Simulation summary

- tetragonal AgRaLiAs₂ (space group I4̄m2): PET-MAD-S 1.6 (machine-learned potential) cell volume per atom 23.9 Å³ per atom
- tetragonal Hf₃B₂ (space group P4/mbm): DFT (r2SCAN) E_form -0.48 eV atom⁻¹
- tetragonal BiZrY (space group I4/mmm), lead atom occupying a bismuth lattice site, substituted fraction x = 1/10: DFT (PBEsol) average DOS within approximately ±0.4 eV of the Fermi level 0.935 states/eV per atom
- hexagonal AuMg₃ (space group P6₃cm): DFT (PBEsol) E_form -0.42 eV atom⁻¹
- K2AlF6 (space group P-3m1): PET-MAD-S 1.6 (machine-learned potential) cell volume per atom 13.7 Å³ per atom
- monoclinic Ga₂In₃As₄Sb (space group Cm): PET-OMat-S (machine-learned potential) (remark: without LO-TO splitting) highest optical phonon frequency at Γ 235 1/cm
- monoclinic SnAt₂ (space group C2/m): DFT (LDA) calculated band-gap energy 0.86 eV
- trigonal Sn₆Cu₃AuCo₂ (space group P312), nickel atom occupying a cobalt lattice site (next to 2 Cu and 6 Sn), substituted fraction x = 1/6: DFT (r2SCAN) (remark: doubtful: it includes the strain energy of another functional's geometry) substitutional energy -0.53 eV